At the r2SCAN level, diffusion of the Si self-interstitial along the coincidence interface of tetragonal MoSi2(110) with β-Si3N4(0001) (matched at 3:1 surface cells, rotated by 29.9°, Si3N4 strained by 3.1% and 2.8%) (remark: this method missed its lab check; an idealized interface; may depend on the cell's width) shows a migration barrier in the easiest direction minus the bulk's, plus the segregation energy of -4.18 eV.